First-principles data

## (11-20)-oriented ordered AlAs₀.₂₅Sb₀.₇₅ surface (space group R3m, No. 160), slab thickness = 6.4 Å
GGA-PBEsol results
surface energy: 0.7 J/m²

## (11-20)-oriented ZnFeTe₂ surface (space group P-3m1, No. 164), slab thickness = 6.3 Å
PET-OMat-S (machine-learned potential) results
surface energy: 0.4 J/m²

## PdF4 (space group I41md), (110) surface, 9.3 Å film
r²SCAN results
remark: doubtful: it includes the strain energy of another functional's geometry
surface energy: 1.1 J/m²

## (11-20)-oriented L11 NiCu surface (space group R-3m, No. 166), slab thickness = 5.0 Å
SevenNet-0 (machine-learned potential) results
surface energy: 1.8 J/m²

## (100)-oriented Sr₂ZrSnO₆ surface (space group P4/mbm, No. 127), slab thickness = 8.7 Å
PET-OMat-S (machine-learned potential) results
surface energy: 1.0 J/m²

## (110)-oriented RuCoNiAl surface (space group F-43m, No. 216), slab thickness = 6.1 Å
GGA-PBEsol results
surface energy: 2.4 J/m²

## TaRuCoAl (space group P4mm), (110) surface, 6.6 Å film
GGA-PBE results
surface energy: 2.0 J/m²

## (110)-oriented cubic ZnS surface, slab thickness = 11.4 Å
GGA-PBE results
remark: doubtful: it includes the strain energy of another functional's geometry
surface energy: 0.4 J/m²

## (100)-oriented YNi₂Si₂ surface (space group I4/mmm, No. 139), slab thickness = 4.0 Å
GGA-PBE results
surface energy: 1.7 J/m²

## thortveitite-type In2Ge2O7 (space group C2/m), (110) surface, 15.9 Å film
PET-OMAD-S (machine-learned potential) results
surface energy: 1.0 J/m²

## (110)-oriented β-cristobalite SiO₂ surface (space group I-42d, No. 122), slab thickness = 10.6 Å
DFT-LDA results
remark: doubtful: it includes the strain energy of another functional's geometry
surface energy: 2.2 J/m²
experiment: SiO2 (amorphous, fused silica): mean surface energy = 0.3 J/m² (approximate, solid-vapour)

## (0001)-oriented hcp Lu surface, slab thickness = 16.1 Å
GGA-PBE results
surface energy: 1.2 J/m²

## (100)-oriented Mo₄Re surface (space group C2/m, No. 12), slab thickness = 6.4 Å
GGA-PBEsol results
surface energy: 3.5 J/m²

## clausthalite (PbSe), (110) face, slab thickness = 4.4 Å
revTPSS results
remark: doubtful: it includes the strain energy of another functional's geometry
surface energy: 0.2 J/m²

## (11-20)-oriented In₂NP surface (space group P3m1, No. 156), slab thickness = 7.8 Å
PBE+D3 results
remark: doubtful: it includes the strain energy of another functional's geometry
surface energy: 0.6 J/m²

## (11-20)-oriented InGaAsSb surface (space group R3m, No. 160), slab thickness = 8.8 Å
RPBE results
remark: doubtful: it includes the strain energy of another functional's geometry
surface energy: 0.2 J/m²

## (0001)-oriented 4H-Ag surface (space group P6₃/mmc, No. 194), slab thickness = 7.2 Å
GGA-PBE results
surface energy: 0.7 J/m²
experiment: Ag (Fm-3m): mean surface energy = 1.14 J/m² (crystal-vapor)

## (010)-oriented MgAl₂ surface (space group Cmmm, No. 65), slab thickness = 18.9 Å
PET-OMat-S (machine-learned potential) results
surface energy: 0.7 J/m²

## (001)-oriented B1 ZrC surface, slab thickness = 4.7 Å
PET-MAD-S 1.6 (machine-learned potential) results
surface energy: 1.9 J/m²
experiment: ZrC (Fm-3m): mean surface energy = 0.9 J/m²

## (11-20)-oriented 2H-ScCuO₂ surface, slab thickness = 6.4 Å
GGA-PBEsol results
surface energy: 1.1 J/m²

## (11-20)-oriented rhombohedral GeTe surface, slab thickness = 16.9 Å
RPBE results
remark: doubtful: it includes the strain energy of another functional's geometry
surface energy: 0.1 J/m²

## (111)-oriented SrH₂ surface (space group Fm-3m, No. 225), slab thickness = 6.8 Å
PET-OMAD-S (machine-learned potential) results
surface energy: 0.4 J/m²

## (11-20)-oriented ordered Mg₀.₂₅Zn₀.₇₅S surface (space group P3m1, No. 156), slab thickness = 3.8 Å
GGA-PBEsol results
surface energy: 0.4 J/m²

## CSi3 (space group R3m), (11-20) surface, 5.1 Å film
PBE+D3 results
remark: doubtful: it includes the strain energy of another functional's geometry
surface energy: 1.2 J/m²